Calculated properties

RPBE run on Sr4NiOsO8 (Cmmm), (010) surface finished: adsorption energy of OH by RPBE = 0.43 eV
RPBE run on (001)-oriented AgPd7O12 surface (P2/m, #10) finished: adsorption energy of OH by RPBE = 0.75 eV, adsorption energy of OOH by RPBE = 3.78 eV, adsorption energy of OH less that of OOH by RPBE = -3.03 eV
RPBE run on Ni3Al2Si3 (R-3m), (0001) surface finished: adsorption energy of OH by RPBE = -1.33 eV
RPBE run on (112)-oriented TaMnGa4Al2 surface (P-4m2, #115), slab: large finished: adsorption energy of OH by RPBE = -0.71 eV
RPBE run on (010)-oriented CoNi9 surface (Cmcm, #63) finished: adsorption energy of OH by RPBE = -0.11 eV, adsorption energy of H less that of OH by RPBE = -0.30 eV
RPBE run on (113)-oriented Ti3Cu2ZnGa6 surface (P4/mmm, #123), slab: large finished: adsorption energy of OH by RPBE = -1.08 eV
RPBE run on CuHf4S8 (F-43m), (100) surface finished: adsorption energy of OH by RPBE = -0.97 eV
RPBE run on (111)-oriented CrB-type NiB surface, slab: large finished: adsorption energy of OH by RPBE = -0.68 eV
RPBE run on α-Pt2Si, slab: large (remark: −1.22 eV on another face) finished: adsorption energy of OH by RPBE = -0.16 eV
RPBE run on (110)-oriented CuSbSe surface (Pmn21, #31) finished: adsorption energy of OH by RPBE = 0.44 eV, adsorption energy of OOH by RPBE = 3.82 eV, adsorption energy of OH less that of OOH by RPBE = -3.38 eV
RPBE run on (0001)-oriented NaPtIr2Te6 surface (P-31m, #162), slab: large (remark: relaxed again to a c axis 14% longer than its try's) finished: adsorption energy of OH by RPBE = 0.41 eV, adsorption energy of OOH by RPBE = 3.69 eV, adsorption energy of OH less that of OOH by RPBE = -3.29 eV
RPBE run on (0001)-oriented Mg29Hf6BiN4 surface (P3m1, #156) finished: adsorption energy of OH by RPBE = -1.09 eV